formula & case & theory & remark & result \\
\hline
(111) face of bare iridium & ordered monolayer of the amine C10H6F17N (R-NH2 → RNH2*, R = 1H,1H,2H,2H-perfluorodecyl) & BEEF-vdW on rev-vdW-DF2 geometries & this kind of calculation missed its lab check & grafting density giving the lowest per-molecule energy (of 2.24, 2.62 and 3.14) 2.24 molecules/nm² \\
monoclinic HfO2 & hafnium–oxygen divacancy, on the O site with 3 Hf neighbours at a mean 2.08 Å, net spin 0 μB at charge -2 and 1 μB at charge -3, in a metastable form at charge -3 & DFT (r2SCAN) & such barriers missed their lab check, and real ones can be far lower & ΔE_b for electron capture, q = -2 (classical, from potential energy curves along the configuration coordinate) 0.24 eV \\